gaseous OsOCl2, name: dichlorooxoosmium
functional: binary-encounter-Bethe (BEB) theory on Hartree-Fock orbitals with an ωB97M-V threshold
remark: not checked against measurements; Hartree-Fock's electronic state may differ from DFT's
k_ion (Maxwellian electrons, kBT = 2 eV): 2.3e-16 m³/s
k_ion (Maxwellian electrons, kBT = 3 eV): 1.9e-15 m³/s
k_ion (Maxwellian electrons, kBT = 5 eV): 1.4e-14 m³/s
k_ion (Maxwellian electrons, kBT = 10 eV): 7.5e-14 m³/s

2H-MoTe2, H_{Te} center
functional: r2SCAN+rVV10 with HSE06 band edges
remark: such peaks were too low in GaN; this method missed its lab check on levels
peak emission energy Eem for electron capture at charge +1 (if radiative): 0.59 eV

monoclinic HfO2 (P21/c), C on O's site next to interstitial H, charge +1, at a 3-fold site of O, C1 symmetry, local vibrational mode: the highest of 3, mainly a stretch of C-H
functional: r2SCAN meta-GGA
single-mode anharmonic fundamental ν01: 3029 cm^-1
first overtone ν02 (anharmonic): 5946 cm^-1
ν_anh(0→1) with D replacing H: 2240 cm^-1
anharmonic isotopic frequency ratio ν_H/νD: 1.352
anharmonic frequency shift relative to the harmonic value: -3.6 %

dimer-reconstructed Si(100)-(2×1) surface with each dimer atom capped by one F, etch step (*Si)SiF3 → *SiF + SiF2(g) (SiF2 leaving; once the site has reacted with 2 F2; Ge in place of one of the site's Si neighbours), 1.18 nm² surface cell
functional: HSE06-D3(BJ)//r2SCAN+rVV10
remark: not checked against measurements
ΔE_rxn (to adsorbed products): 2.17 eV

amorphous In-Ga-Zn-O (In:Ga:Zn = 3:2:1), O atom (bonded to 1 In, 1 Ga and 1 Zn at 1.80 to 2.11 Å) (the lower in coupling of 2 such), non-defective cell, melt-quench realization 2
functional: HSE06 on r2SCAN geometries
remark: such values missed their lab check; a learned potential made the glass
C_Q (e²qQ/h) of ¹⁷O: -3.82 MHz

HBr on clean Rh(111), associative (non-dissociative) adsorption at 1.01 nm⁻²
functional: vdW-DF2
remark: at best metastable, as a reacted form is lower in r2SCAN+rVV10
shortest bond from adsorbate Br to surface Rh: 2.94 Å

Mo3Si (Pm-3n, cubic), F_{i} center, energetically most favorable site, gaseous F2 as the F reservoir
functional: PBEsol on rescaled r2SCAN geometries
remark: not checked against measurements
energy of solution ΔE_sol (ZPE not included): 2.14 eV
ΔE_sol (with r2SCAN ZPE correction): 2.18 eV

the aqueous equilibrium [Ti(OH)4(H2O)2] + C2H4O2 ⇌ [Ti(C2H3O2)(OH)3(H2O)] + 2 H2O, ligand, in any protonation state: acetate
functional: r2SCAN-D4/SMD//B3LYP-D4 with 12 explicit outer waters
remark: not checked against measurements, and ωB97M-V/SMD's mean absolute error on binding constants is 1.8 log units
log10 equilibrium constant (25 °C): 5.0